Pt (space group Fm-3m), P trapped at a vacancy
functional: r2SCAN+rVV10 on rescaled r2SCAN geometries
remark: not checked against measurements; run without spin, though r2SCAN would give the crystal moments
log10 of the vacancies per host atom needed to trap half of the P (100 °C): -19.7
log10 of the vacancies per host atom needed to trap half of the P (400 °C): -11.7
log10 of the vacancies per host atom needed to trap half of the P (800 °C): -8.0